DFT results

## amorphous Si₂N₂O surface bearing 1.7 NH₂ groups, 3.4 OH groups and 3.4 NH groups per square nanometer, etch step (*NH)2(*O)Si(OH) + H2O(g) → (*NH)2Si(OH)2 + *OH (H2O breaking the Si-O back bond), Si center, neighbors before reaction O (1.62 Å), O (1.66 Å), N (1.70 Å) and N (1.73 Å), scission of the 1.66 Å bond, 1.18 nm² cell
HSE06-D3(BJ)//r2SCAN+rVV10 results
remark: r2SCAN+rVV10 missed its lab check on barriers; a lower path may exist; its edge-sharing tetrahedra may be unusually reactive; one patch of a glass that a learned potential made; one site of one small amorphous model; the surface is metastable, as it has a lower form
activation energy from the adsorbed state: 2.32 eV
ΔE‡ measured from the separated reactants: 1.60 eV
Ea,rev: 2.02 eV

## rhombohedral LaAlO₃ in R3̄c, Nᵢ
HSE06 results
remark: a lower state may be missing; the guest may have taken a host atom's site; r2SCAN misplaces the host's 4f levels; the host's gap may be too narrow; this method missed its lab check
(3-/-) level relative to the valence band maximum: 4.38 eV
(3-/-) level's depth below the conduction band minimum: 1.10 eV

## c-BN, Heᵢ, at the energy minimum of the migration path
HSE06 results
remark: not checked against measurements
principal value of the isotropic elastic dipole tensor, P, for q = 0 (positive = expansive): 9.9 eV

## a-InGaZnO (In:Ga:Zn = 1:1:4), In atom (bonded to 4 O and 1 H; to 5 O without the defect; 1.89 Å from the defect) at an O vacancy holding two H (charge 0; as two H on metals; the missing O was bonded to 2 In and 2 Zn; nearest metals In at 2.0 Å, Zn at 2.1 Å, Zn at 2.2 Å, In at 2.9 Å and Ga at 3.1 Å)
r2SCAN results
remark: not checked against measurements; a learned potential made the glass; with the core hole its sign may differ
In 1s binding energy shift in the initial-state approximation, relative to the In mean in the pristine film: 0.05 eV
In 1s binding energy shift in the initial-state approximation, relative to the same atom without the defect: 0.35 eV